BiSbSeTe2 (space group #160), atomically thin sheet, number of layers: 2 / HSE06 / theoretical smallest direct gap: 0.698 eV
Si3H, atomically thin sheet / PBEsol / theoretical smallest direct gap: 1.743 eV
Y2Pt2BiSb (space group #160), (11-20) surface, 4.7 Å thin film / PBE (remark: doubtful: the gap is so narrow that the bands may be crossed or inverted) / theoretical smallest direct gap: 0.102 eV
BiSbS3 (space group #160), atomically thin sheet, 1 ML / LDA (VWN) / theoretical smallest direct gap: 1.177 eV
Sn3SiGe2C6 (space group Cm), (010) surface, 15.3 Å film / r²SCAN / theoretical smallest direct gap: 0.808 eV
Pb2OFCl (space group #67), (110) surface, 10.6 Å thin film / HSE06 / theoretical smallest direct gap: 3.761 eV
InAl2Sb3 (space group #156), (11-20) surface, 9.0 Å thin film / PBE / theoretical smallest direct gap: 1.189 eV
monoclinic arsenic triselenide, atomically thin sheet, number of layers: 3 / PBE0@PBE / theoretical smallest direct gap: 3.120 eV [observed: bulk As2Se3 (phase not stated): smallest direct gap 2.0 eV (single crystal, 300 K, optical absorption)]